Computed values

compound	symmetry	measured	method	ε(0)
β-NaFeO2-type LiInS2	-	-	r2SCAN meta-GGA	7.5
LaAuO3	Pnma, #62	-	r2SCAN meta-GGA	16.8
Ho2ZnTiO6	P21/m, #11	-	DFT (PBEsol)	37.7
CsHgAs	Cmcm, #63	-	r2SCAN meta-GGA	10.7
KBrF4	I4/mcm	-	r2SCAN+rVV10	5.3
K2TaSbO6	Fm-3m, #225	-	r2SCAN meta-GGA	19.0
Sr2SnI6	R-3m, #166	-	r2SCAN+rVV10	17.0
CsCuZrS3	Cmcm	-	r2SCAN meta-GGA	39.3
ilmenite-type LiNbO3	R-3	LiNbO3 (R3c): static permittivity = 28 (single crystal, 298 K, component along modulating field)	r2SCAN meta-GGA	21.6
LuBi2O4Br	P4/mmm, #123	-	r2SCAN+rVV10	21.4
rhombohedral PbZrO3	R3c, #161	PbZrO3 (Pbam): static permittivity = 200 (ceramic, at 1 MHz)	r2SCAN meta-GGA	58.1